Simulation summary

formula  space group  functional  remark  result  lab value
stack with Li oxide between amorphous SiO2 and amorphous HfO2  -  r2SCAN  a learned potential made the glass  threshold voltage shift -0.852 V; increase in total thickness (Δd) 0.933 Å; energy per cation relative to the crystalline oxide -0.666 eV  -
body-centered tetragonal In(110)/trigonal SiO2(01-11) interface  -  r2SCAN+rVV10  -  shortest film–substrate distance 2.28 Å  -
P63/mmc WS2(0001) on Fm-3m BaSe(100)  -  r2SCAN+rVV10 with HSE06 band edges  -  Ev(film) - Ev(substrate) -0.444 eV; Ec(film) - Ec(substrate) -1.61 eV  -
tetragonal NbN (niobium mononitride)  #109  r2SCAN  -  E_f -1.30 eV per atom  NbN (phase not stated): formation enthalpy = -56.2 kcal/mol (298 K)
amorphous SiO2/HfO2 with an oxide layer of 75% Ba and 25% Y  -  r2SCAN  a learned potential made the glass  threshold voltage shift -1.22 V; increase in total thickness (Δd) 2.96 Å; energy per cation relative to the crystalline oxide -1.12 eV  -
Fm-3m Pt(111) on P4/nmm InBi(102)  -  r2SCAN+rVV10  -  ideal work of separation (W_sep) 2.31 J m-2; shortest film–substrate distance 2.66 Å; work function difference (film minus the substrate) 1.63 eV  -
Mo(110) on La2SiO5(100) (X1 oxyorthosilicate structure)  -  r2SCAN+rVV10 with HSE06 band edges  -  electron injection barrier 2.19 eV  -
cubic CaO(100)/cubic Si(100) interface  -  r2SCAN+rVV10  -  ideal work of separation (W_sep) 1.01 J m-2; shortest film–substrate distance 1.73 Å; dipole-induced potential shift at the interface -3.35 eV  -